Within SevenNet-l3i5 (machine-learned potential), SrCuFeB2 [I-4m2] is found to have a volume of 14.5 Å³/atom.